Computed values

When F on O's site in wurtzite ZnO in P63mc (charge +1, C3v symmetry) is calculated with RPBE at r2SCAN's lattice, the mean distance from F to 4 Zn neighbours (for the defect's F) is 2.162 Å.

We ran transition-state theory on RPBE//r2SCAN+rVV10 on the reaction CH3* + H* → CH4(g) (recombinative desorption) at the two atoms of one dimer (Si-CH3 and Ge-H) on otherwise unpassivated Si(001)-(2×1) (2.36 nm² surface cell) (remark: r2SCAN+rVV10 missed its lab check on barriers; a higher saddle may lie on the way; other bonds change too; the surface rearranged as it relaxed) and found that its log10 of the rate constant of crossing the barrier in s⁻¹ (400 °C) is -2.1, its log10 of the rate constant of crossing the barrier in s⁻¹ (600 °C) is 1.6, its log10 of the rate constant of crossing the barrier in s⁻¹ (800 °C) is 3.8 and its log10 of the rate constant of crossing the barrier in s⁻¹ (1000 °C) is 5.4.

We ran r2SCAN+rVV10 on the reaction Si-N + CH3OH → Si-OCH3 + H-N of one molecule with one Si-N bond in hydrogenated amorphous silicon carbon nitride (SiCN:H) with 39 at.% H (model composition Si36N22C28H54) (one bond picked for low E_TS, r = 1.77 Å, attacked Si coordination: 2 N + 2 C, leaving N coordination: 1 H + 2 Si at 116°/118° to the bond) (remark: the glass is a bond-switching model) and found that its zero-point correction to the energy of the molecule beside the bond before it reacts (relative to the free gas and the empty glass) is 0.05 eV.

We ran HSE06 (partly with r2SCAN force constants) + T-matrix and Boltzmann transport on Sn_Ga in zincblende gallium antimonide in F-43m (charge state +1, free-carrier scattering neglected, defect concentration 1 × 10²⁰ cm⁻³) (remark: the same calculation in r2SCAN missed its lab check on dopants that give free carriers; the defect's scattering is probably a little low) and found that its lattice thermal conductivity at 300 K (with only the defect's force-constant change) is 37.9 W/(m K).

We ran DFT (r2SCAN) on a Ga atom (neighbours O at 1.87, 1.90, 1.93, 1.96 and 1.99 Å; nearest metal Ga at 2.90 Å; 4.67 Å from the defect) at an O vacancy holding one H (charge 0; as H on metal; the missing O was bonded to 3 Ga; nearest metals Ga at 1.7 Å, Ga at 1.9 Å, Ga at 2.5 Å, Ga at 3.3 Å and Ga at 3.3 Å) in amorphous Ga2O3 (remark: a learned potential made the glass; this form is never the stable one in HSE06) and found that its net s spin on the atom (in its PAW sphere) is 0.005 electrons, its net p spin on the atom (in its PAW sphere) is 0.004 electrons and its net d spin on the atom (in its PAW sphere) is 0.001 electrons.

When CH3CH2NHCH3 on δ-Ni2Si(100), Ni-terminated, in the b < a < c axis setting is calculated with detailed balance with unit sticking on optB88-vdW//rev-vdW-DF2 (remark: the same calculation in rev-vdW-DF2 missed its lab check on binding energies), the log10 of the desorption rate constant in s⁻¹ (200 °C) is 1.1, the log10 of the desorption rate constant in s⁻¹ (300 °C) is 3.8 and the log10 of the desorption rate constant in s⁻¹ (400 °C) is 5.7.

Experiment gives Ge (Fd-3m) a defect level above the valence band of 0.42 eV (for Mn, acceptor, second of two levels). We ran hybrid DFT (HSE06) on Mn_Ge in α-germanium (ground-state configuration in each charge state) and found that its transition level above valence band (-1/-2) is 0.36 eV, its pressure coefficient of the transition level's height above the valence band (-1/-2) is 16 meV/GPa and its pressure coefficient of the transition level's depth below the conduction band (-1/-2) is 35 meV/GPa.

When anatase-phase TiO2 in which 1 Er and 1 Ta replace Ti atoms in a cell of 8 formula units (minimum-energy configuration among those examined, symmetry P1, at zero applied stress, ideal anatase axes ordered a ≤ b) is calculated with DFT (LDA) (remark: not checked against measurements), the lattice constant a is 3.762 Å, the lattice constant b is 3.803 Å, the lattice constant c is 9.953 Å, the volume per formula unit is 35.59 Å³ and the largest deviation of a cell angle from 90° is 0.5 degrees.

When SiCl4 adsorbed on amorphous Si2N2O with 1.7 NH2, 3.4 OH and 3.4 NH per nm² (1.18 nm² cell) is calculated with transition-state theory on r2SCAN+rVV10 (remark: not checked against measurements; one patch of a glass that a learned potential made; the slab has a lower form), the Arrhenius activation energy of molecular desorption (250 °C) is 0.33 eV, the log10 of the prefactor of molecular desorption in s⁻¹ (250 °C) is 15.6, the log10 of the rate constant of molecular desorption in s⁻¹ (150 °C) is 11.7, the log10 of the rate constant of molecular desorption in s⁻¹ (250 °C) is 12.4 and the log10 of the rate constant of molecular desorption in s⁻¹ (350 °C) is 12.9.

When a lone Ir adatom on 3% biaxially compressed Ru(0001) is calculated with DFT-PBEsol (remark: the same calculation in r2SCAN+rVV10 missed its lab check on metal adatoms), the adsorption energy from the free atom (negative if bound) is -6.588 eV.

We ran DFT (r2SCAN) on a nearest-neighbor Ga_Si–Se_Si pair in diamond cubic silicon (in the q = +1 charge state) (remark: such values missed their lab check; one k-point can split like atoms by about 0.3 eV; the frozen core may make Si's shifts 10 to 20% too large) and found that its initial-state Si 2p binding-energy shift from the perfect crystal (mean over 3 atoms 3.0 Å from the defect's centre) is -0.06 eV, its initial-state Si 2p binding-energy shift from the perfect crystal (mean over 2 atoms 3.1 Å from the defect's centre) is 1.20 eV, its initial-state Si 2p binding-energy shift from the perfect crystal (one atom 3.2 Å from the defect's centre) is 1.18 eV, its initial-state Si 2p binding-energy shift from the perfect crystal (mean over 5 atoms 4.1 Å from the defect's centre) is 0.39 eV, its initial-state Si 2p binding-energy shift from the perfect crystal (mean over 3 atoms 4.8 Å from the defect's centre) is 0.14 eV and its initial-state Si 2p binding-energy shift from the perfect crystal (mean over 3 atoms 5.0 Å from the defect's centre) is 0.38 eV.

We ran DFT (r2SCAN) on a nearest-neighbor Al_Si–C_Si pair in quartz (silica) in P3221 (charge -1, C1 symmetry, local vibrational mode: the 3rd highest of 5, in a phonon gap) (remark: its lab check passed, but had no case like this) and found that its harmonic wavenumber is 957 cm-1 and its harmonic wavenumber (¹³C in place of ¹²C at the defect's C) is 944 cm-1.

We ran hybrid DFT (HSE06) on oxygen vacancy in Pt(111)/a-ZrO2/Pt(111) stack (site coordinated to 1 Pt and 3 Zr, 2.1 Å from the electrode's surface plane at interface 1, 9.9×10¹³ cm⁻²) (remark: one site in one model; includes a wider rearrangement of the stack; run without spin; only its sign was checked against measurements) and found that its shift of the electron barrier (positive if the effective work function rises) is -0.33 eV.

When Zr substituting for Mo at the unstable stacking fault for 1/2[1-11] slip on (110) in Mo (molybdenum) in Im-3m is calculated with DFT (r2SCAN), the Bader charge of Zr (on the site nearest the fault plane) is 1.20 e, the distance from Zr to its nearest atom (on the site nearest the fault plane) is 2.79 Å, the Bader charge of Zr (far from the fault) is 1.20 e, the distance from Zr to its nearest atom (far from the fault) is 2.779 Å and the relaxation volume (far from the fault) is 4.7 Å³.

We ran HSE06-D3(BJ)//r2SCAN+rVV10 on the ligand transfer F* + AlCl(CH3)2 → Cl* + AlF(CH3)2, which hands Cl to a top In atom (originally bonded to 6 F) on InF3(01-12) facet (1.17 nm² surface cell) (remark: not checked against measurements) and found that its adsorption energy before reaction (negative if bound) is -2.15 eV and its reaction energy (from the separated reactants to the separated products, in the surface's lowest form found) is -0.59 eV.

We ran transition-state theory with Eckart tunneling on PBE0-D3(BJ)//ωB97X-D3(BJ) on the gas-phase protolysis Ir(EtCp)(cod) + HCOOH → Ir(HCOO)(cod) + EtCpH (EtCpH: 1-ethylcyclopentadiene, cod: 1,5-cyclooctadiene) (remark: the same calculation in ωB97M-V missed its lab check on rates) and found that its log10 of the rate constant in cm³ molecule⁻¹ s⁻¹ (100 °C, high-pressure limit) is -28.7, its log10 of the rate constant in cm³ molecule⁻¹ s⁻¹ (200 °C, high-pressure limit) is -25.9, its log10 of the rate constant in cm³ molecule⁻¹ s⁻¹ (300 °C, high-pressure limit) is -24.0 and its log10 of the rate constant in cm³ molecule⁻¹ s⁻¹ (400 °C, high-pressure limit) is -22.6.

We ran r2SCAN-D4//ωB97X-D3(BJ) on gaseous RuH2(PF3)3 (name: dihydridotris(trifluorophosphine)ruthenium) (remark: not checked against measurements) and found that its vertical ionization energy is 9.66 eV, its adiabatic ionization energy (the cation is rearranged) is 8.11 eV, its vertical electron affinity is 1.65 eV, its adiabatic electron affinity is 2.36 eV and its anion vertical detachment energy is 3.10 eV.

When Co_Ga in InGaZnO4 (IGZO) in P2/m (Ga and Zn ordered in rows, charge +1, spin 3/2, about Cs symmetry, nucleus: Zn with 4 O at 1.97 to 2.01 Å, 3.36 Å from the atom with the most spin, mean of 2 alike) is calculated with r2SCAN on HSE06 geometries (remark: the ground state is unsure), the net spin on the atom (in its Voronoi cell) is 0.011 electrons.

We ran r2SCAN+rVV10 on AlN in the flat-layer P6_3/mmc-type hexagonal structure (planarity imposed), 27.1% of cation sites occupied by Sc (relaxed lattice parameters and positions (zero stress), one Al35Sc13N48 SQS, no configurational averaging) and found that its volume per cation site is 21.34 Å³ and its c/a ratio is 1.250.

When the appearance of Ir⁺ from gas-phase IrH under electron impact (co-products: H + 2 e⁻) is calculated with CCSD(T)//ωB97X-D3(BJ) (remark: not checked against measurements; includes a large, rough spin-orbit shift; a ground state's spin is unsure), the thermochemical threshold energy at 0 K is 11.73 eV.

When EtCOOH adsorbed on bare CoSi2(111), ending in a Si-Co-Si trilayer (molecular adsorption, coverage 0.91 nm⁻²) is calculated with vdW-DF2 (remark: at best metastable, as a reacted form is lower in r2SCAN+rVV10), the shortest bond from adsorbate O to surface Si is 1.94 Å.

We ran HSE06 on r2SCAN+rVV10 geometries on a WS2 monolayer on a polar CuInP2S6 monolayer (2×2 on 1×1 supercell, polar layer strained to match, polarization pointing away from WS2, which sits on the Cu-free side) (remark: not checked against measurements) and found that its valence band edge of WS2 relative to the vacuum below the polar layer is -5.634 eV, its conduction band offset (WS2's edge minus the polar layer's) is 1.008 eV and its conduction band edge of WS2 relative to the vacuum below the polar layer is -3.305 eV.

When a nearest-neighbor C_O–V_O pair in HfZrO4 (HZO) in Pc (polar orthorhombic phase, Hf and Zr in alternate (001) planes, charge +1, spin 1/2, on the O site with 2 Hf and 2 Zr at a mean 2.19 Å and the O site with 2 Hf and 2 Zr at a mean 2.19 Å, about C1 symmetry, nucleus: Zr with 6 O at 2.06 to 2.28 Å and 1 C at 2.32 Å, 2.32 Å from the atom with the most spin) is calculated with DD-PBE0 on HSE06 geometries (remark: this charge is never the stable one), the quadrupole coupling eQVzz/h of ⁹¹Zr is -13.8 MHz and the net spin on the atom (in its Voronoi cell) is 0.051 electrons.

We ran transition-state theory on RPBE//r2SCAN+rVV10 on the reaction N-GaMe2* + NH3 → N-GaMe(NH2)* + CH4 (co-reactant's ligand exchange; following N-H* + GaMe3 → N-GaMe2* + CH4; the grafted Ga is bonded to one N and one NH2 of the surface) on β-Si3N4(0001) bearing 6.0 NH2 groups and 6.0 NH groups per nm² (1.50 nm² surface cell) (remark: r2SCAN+rVV10 missed its lab check on barriers) and found that its log10 of the rate of crossing the barrier in s⁻¹ (from the gas at 1 Torr, per free site, 100 °C) is -14.0, its log10 of the rate of crossing the barrier in s⁻¹ (from the gas at 1 Torr, per free site, 200 °C) is -10.1, its log10 of the rate of crossing the barrier in s⁻¹ (from the gas at 1 Torr, per free site, 300 °C) is -7.6 and its log10 of the rate of crossing the barrier in s⁻¹ (from the gas at 1 Torr, per free site, 400 °C) is -5.8.

When the gas-phase dissociative ionization e⁻ + Ag(NH3) → Ag⁺ + NH3 + 2 e⁻ is calculated with PBE0-D3(BJ)//ωB97X-D3(BJ) (remark: not checked against measurements), the thermochemical threshold energy at 0 K is 7.87 eV.

We ran r2SCAN+rVV10//rev-vdW-DF2 on the elementary step CH3CHNH* + * → CH3CNH* + H* on Rh(111) (remark: not checked against measurements; the slab's lower magnetic state isn't used) and found that its reaction energy (each species adsorbed separately) is -0.46 eV.

When a free pair of neutral scandium and arsenic atoms (lowest state found, E(AB) − E(A) − E(B)) is calculated with scalar-relativistic ωB97M-V (remark: not checked against measurements), the interaction energy (0.25 Å apart) is 7591.7 eV, the interaction energy (0.3 Å apart) is 4930.0 eV, the interaction energy (0.35 Å apart) is 3389.7 eV, the interaction energy (0.4 Å apart) is 2430.6 eV, the interaction energy (0.45 Å apart) is 1723.9 eV and the interaction energy (0.5 Å apart) is 1230.8 eV.

When a slab model of the orthorhombic Pca21 HfO2 (001) surface (free-standing, 4 cation layers) (polar axis along c, 2 H2O adsorbed on each surface per 26 Å² cell) is calculated with r2SCAN+rVV10 (remark: not checked against measurements), the energy of the crystal that it was cut from relative to the bulk monoclinic (P21/c) phase is 44.8 meV per cation.

When a Ga atom (bonded to 4 O; 3.80 Å from the defect) at interstitial H (charge +1; as a hydroxyl; nearest metals Zn at 2.2 Å, Ga at 2.5 Å, Ga at 2.8 Å, Zn at 2.8 Å and In at 3.0 Å) in amorphous In-Ga-Zn-O (In:Ga:Zn = 3:1:2) is calculated with LAK on r2SCAN geometries (remark: such values missed their lab check; a learned potential made the glass), the quadrupole coupling C_Q of ⁷¹Ga is 12.2 MHz.

When substitutional N_O defect at the (010) 180° domain wall of Pca2_1 HfO2 (defect of charge -1 at the 3-coordinated O site (0.25, 0.75, 0.25) in paraelectric parent coordinates, one per 53 Å² of wall, tetragonal pattern unreversed, polar layers unshifted) is calculated with r2SCAN+rVV10 (remark: not checked against measurements; uncorrected for its images' field, which can attract the wall), the size of its energy difference between the two domains is 0.000 eV.

When the aqueous oxidation of the Si-C bond of SiF3-CH3 (a cluster model of a low-k organosilicate) by H2O2 with F⁻ (3 additional explicit water molecules, 1 M preassociated etchant, stepwise oxidation) is calculated with ωB97M-V/C-PCM//B3LYP-D4 (remark: this method missed its lab check; the change with temperature is unreliable; probably too high, as this functional overestimates saddles with a long O-O bond), the log10 of the Eyring rate per bond in s⁻¹ (80 °C, 1 mol/L of preassociated etchant) is -8.0.

We ran DFT (r2SCAN) on an extra Cu atom in amorphous Ru70Ta30 (relaxed from the largest voids, mean over sites) (remark: a learned potential made the glass) and found that its Bader charge of Cu (at the easiest hop's saddle) is -0.21 e, its Bader volume of Cu (at the easiest hop's saddle) is 11.9 Å³, its magnetic moment of Cu (at the easiest hop's saddle) is 0.0 μB and its distance from Cu to its nearest atom (at the easiest hop's saddle) is 2.40 Å.